Calculated properties

crystal; space group; case; theory; remark; result
hydroxylated α-cristobalite SiO2(101) with 4.9 single silanols per nm²; -; "reaction O-GaMe2* + O3 → O-GaMe(OOOMe)* (oxidant's insertion; following O-H* + GaMe3 → O-GaMe2* + CH4; the grafted Ga is bonded to one O and one OH of the surface), 1.63 nm² slab cell"; rev-vdW-DF2//r2SCAN+rVV10; "not checked against measurements; a higher saddle may lie on the way; a lower path may exist; its electronic state is in doubt; one determinant describes ozone poorly; the saddle covers only a later part of the step; the saddle may be that of another motion"; "activation energy from the start of the reaction path 0.00 eV; transition state energy with respect to the isolated reactants -0.30 eV"
chd adsorbed on Mo/Si-terminated tetragonal MoSi2(110); -; chd: 1,3-cyclohexadiene; rev-vdW-DF2; this method missed its lab check; "adsorption energy (negative values indicate binding) -1.95 eV; formation energy w.r.t. CH4(g) + H2(g) 4.60 eV"
niobium mononitride; P-6m2, no. 187; antimony diffusing by the vacancy mechanism, on the Nb sublattice, in a pair with one Nb vacancy; PBEsol on r2SCAN geometries; not checked against measurements; binding energy of the solute–vacancy pair (positive values mean binding) 0.27 eV
decomposition of surface-bound RuH2(PF3)4 to surface-bound RuH(PF3)4 and H on Ru(0001) with 5.7 coadsorbed CO per nm²; -; simulation cell of 1.59 nm² in the surface plane; rev-vdW-DF2; this method missed its lab check on clean surfaces' barriers; transition-state energy relative to the gas-phase reactant -1.64 eV
ring fragment cyclo[CH(SiI)CHCHCHCH] on Ni/Si-terminated NiSi(010), axes b < a < c; -; -; r2SCAN+rVV10//rev-vdW-DF2; the same calculation in rev-vdW-DF2 missed its lab check; formation energy relative to HI(g), SiH4(g), CH4(g) and H2(g) 2.88 eV
amorphous Co35Al65; -; melt-quenched, begun with parallel moments; r2SCAN on PBEsol geometries; "this functional tends to overestimate metals' moments; a learned potential made the glass"; D(EF) 0.40 states/(eV atom)
amorphous Ga2O3; -; O atom (bonded to 3 Ga at 1.90 to 1.92 Å), sample 5, generated by quenching, no defect introduced; r²SCAN; "such values missed their lab check; a learned potential made the glass"; "¹⁷O quadrupole coupling C_Q (eQV_zz/h) 5.11 MHz; asymmetry ηQ of the quadrupole coupling tensor 0.25"
OH/Si(111) at 1 ML coverage (one OH on every topmost Si); -; etch step (*Si)3Si(OH) + H2O(g) + H2O(g) → (*Si)2Si(OH)2 + *SiH + H2O(g) (H2O breaking the Si-Si back bond, with a second H2O as the proton's relay), periodic slab with a lateral area of 1.15 nm²; r2SCAN+rVV10; "not checked against measurements; a better way to the gas may need less"; desorption energy of the gas-phase product 0.81 eV
beryllium selenide; F-43m, no. 216; under (111)[1-10] shear, all other stress components relaxed; r²SCAN; -; "Cauchy shear stress τ under 21% shear deformation 8.11 GPa; Cauchy shear stress τ under 24.5% shear deformation 8.92 GPa; Cauchy shear stress τ under 28% shear deformation 9.58 GPa; Cauchy shear stress τ under 31.5% shear deformation 10.1 GPa; Cauchy shear stress τ under 35% shear deformation 10.5 GPa; Cauchy shear stress τ under 36.8% shear deformation 10.5 GPa"
amorphous In-Zn oxide (In:Zn = 1:5); -; In atom (bonded to 5 O at 2.08 to 2.18 Å), defect-free, quenched sample 6; HSE06 on r2SCAN geometries; "such values missed their lab check, which had only other elements; a learned potential made the glass"; nuclear quadrupole interaction constant C_Q(¹¹⁵In) 137 MHz
a-Ga-Zn-O (cation ratio Ga:Zn = 2:1); -; "O atom (bonded to 1 Ga and 2 Zn; 3.18 Å from the defect) at an O vacancy (charge 0; the missing O was bonded to 3 Ga; nearest metals Ga at 1.4 Å, Ga at 1.9 Å, Ga at 2.7 Å, Zn at 3.2 Å and Ga at 3.5 Å)"; LAK on r2SCAN geometries; "such values missed their lab check; a learned potential made the glass"; ¹⁷O quadrupole coupling C_Q (eQV_zz/h) 4.66 MHz
MoSSe bilayer on the AbA BcB-to-AbA CaC sliding path, upper layer Se-Mo-S and lower layer S-Mo-Se (bottom to top); -; in-plane lattice strained -4% along both axes, site letters run upward, cations lowercase and anions uppercase; optB86b-vdW; "the same calculation in r2SCAN+rVV10 missed its lab check; sensitive to the choice of valence shells"; shear domain wall thickness in the FK model 4.89 nm
N dangling bond bonded to three Ga in the Al2SiO5/GaN(0001) interfacial region; -; 1.0 Å into the GaN from interface 2, the N face, (000-1), of GaN against Al2SiO5, total charge 0, reaction: N-H + H′2 → N-H′ + HH′; HISS; "one path at one site in one model; not checked against measurements"; "energy of the initial state with respect to a lone neutral passivated site and a free H2 molecule 0.14 eV; transition-state energy ETS referenced to the isolated neutral passivated dangling bond and H2(g) 2.52 eV; product-state energy referenced to the isolated neutral passivated defect and gaseous H2 0.14 eV"
gaseous FeH2(CO); -; name: carbonyldihydridoiron; binary-encounter-Bethe (BEB) theory on G0W0 levels//ωB97X-D3(BJ); "not checked against measurements; a ground state's spin is unsure"; "maximum total EI cross section 7.60 Å²; electron ionization (EI) cross-section peak energy 88 eV"
wurtzite zinc(II) oxide; -; hydrogen-silver pair (H_{i}–Ag_{Zn}), charge +1, spin 1/2, about Cs symmetry, nucleus: O with 3 Zn at 2.01 Å and 1 Ag at 2.17 Å, 2.17 Å from the atom with the most spin; HSE06; sensitive to the k-mesh; p-projected spin magnetization within the atom's PAW sphere 0.210 electrons
Ir; Fm-3m; cleavage through a sheet of S on Ir sites in the (111) plane, 3.91 S per nm² or 1 per 4 primitive cells of the plane, neutral cell, cut between atomic planes 2.22 Å apart; PBEsol on rescaled r2SCAN geometries; not checked against measurements; relaxed W_sep (total for the two surfaces) 3.93 J/m²
a-Ga-Zn-O (cation ratio Ga:Zn = 1:1); -; "O atom (bonded to 2 Ga and 1 Zn; 1.98 Å from the defect) at an O vacancy (charge +2; the missing O was bonded to 2 Ga and 1 Zn; nearest metals Ga at 1.8 Å, Zn at 2.5 Å, Ga at 2.6 Å, Ga at 2.7 Å and Ga at 3.4 Å)"; HSE06 on r2SCAN geometries; "such values missed their lab check; a learned potential made the glass; includes a lasting rearrangement of the glass"; ¹⁷O quadrupole coupling C_Q (eQV_zz/h) 5.97 MHz
B on Si's site with added H near the interface of pseudomorphic Si0.75Ge0.25 on Si(001); -; 7.6 Å deep in Si0.75Ge0.25, measured from interface 1; TASK; "one site in one model; shallow levels aren't counted"; stable charge state across the Si0.75Ge0.25 band gap 0.00 e
wurtzite AlN; P63mc; Be on Al's site next to Mg on Al's site, charge -1, spin 1/2, about Cs symmetry, nucleus: N with 4 Al at 1.88 to 1.90 Å, 2.92 Å from the atom with the most spin, mean of 2 alike; r2SCAN on HSE06 geometries; the sign means little, as η is near 1; ¹⁴N nuclear quadrupole coupling constant 0.14 MHz
PtF6 + CH3CH2OH → Pt(CH3CH2O)F5 + HF (gas-phase protonolysis); -; -; PW6B95-D3(BJ)//ωB97X-D3(BJ); "the same calculation in ωB97M-V missed its lab check on activation energies; strong spin-orbit coupling is left out"; enthalpy of the transition state at 298 K relative to the separated reactants for step 1 of 2 on the triplet pathway -57.8 kJ mol⁻¹
chlorine substituting for oxygen in amorphous gallium zinc oxide with Ga:Zn = 1:5; -; mean of the values at the individual sites; HSE06 (relaxed in HSE06); "a learned potential made the glass; not checked against measurements; some of its traps are shallow in r2SCAN, and may ionise in a larger cell"; (+/-) thermodynamic transition level below the conduction band edge -0.32 eV
Ni(CH2CHCH2)2* + H* → Ni(CH2CHCH2)* + CH3CHCH2* on Al-terminated NiAl(100); -; -; harmonic transition-state theory on optB88-vdW//rev-vdW-DF2; "the same calculation in rev-vdW-DF2 missed its lab check on barriers; only an estimate, as no saddle converged"; "log10 of the forward rate constant in s⁻¹ at 200 °C, per site at unit coverages 3.0; log10 of the forward rate constant in s⁻¹ at 300 °C, per site at unit coverages 5.0; log10 of the forward rate constant in s⁻¹ at 400 °C, per site at unit coverages 6.4; log10 of the reverse rate constant in s⁻¹ at 300 °C, per site at unit coverages -1.5"
SiC; F-43m; in tension along [221], other stresses relaxed; r²SCAN; -; "E_strain at tensile strain ε = 15% 283.7 meV atom⁻¹; E_strain at tensile strain ε = 17.5% 361.0 meV atom⁻¹; E_strain at tensile strain ε = 18.1% 380.1 meV atom⁻¹; E_strain at tensile strain ε = 18.8% 399.2 meV atom⁻¹; E_strain at tensile strain ε = 20% 435.9 meV atom⁻¹"
wurtzite BeO; P63mc; F on O's site next to Li on Be's site, in its lowest form at each charge; HSEsol; "the pair may not be bound; not checked against measurements"; "(0/2-) thermodynamic transition level above the valence band edge 8.63 eV; pressure coefficient of ε(0/-2) − EV 29 meV/GPa; pressure coefficient of the depth of the (0/-2) charge transition level below the conduction band edge 21 meV/GPa"